amorphous InGaZnO4 of low density (5.53 g/cm³), Zn atom (bonded to 5 O; 3.94 Å from the defect) at an O vacancy holding one H (charge -1; as H on metal; the missing O was bonded to 2 In and 1 Ga; nearest metals In at 1.4 Å, In at 2.1 Å, Ga at 2.7 Å, Ga at 3.2 Å and Zn at 3.2 Å)
functional: r2SCAN meta-GGA
remark: not checked against measurements; a learned potential made the glass; it may ionize in a larger cell; metals trap two of the electrons, and in HSE06 such forms are almost never as stable as charge +1; without the cell's charged background, about 0.2 eV higher per unit of positive charge; with the core hole its sign may differ
initial-state zinc 1s core-electron binding energy minus its mean value in the film without defects: -0.47 eV
initial-state zinc 1s core-electron binding energy minus that of the same atom without the defect: 0.07 eV